Simulation summary

At the r2SCAN+U shifted to the HSE06 gap level, FeP2TeO8 (P-1) shows a refractive index at 589 nm (at 40° from b) of 1.73, a refractive index at 589 nm (at 50° from b) of 1.84 and a refractive index at 589 nm (at 32° from c) of 1.85.

According to r2SCAN, Ni3S (C2/m) (remark: metallic, and in good metals electrons carry most of the heat) has a bulk over shear modulus of 3.00, a longitudinal sound speed of 5.45 km/s, a transverse sound speed of 2.62 km/s, a mean sound speed of 2.94 km/s, a Debye temperature of 386 K and a minimum lattice thermal conductivity of 1.2 W/(m K).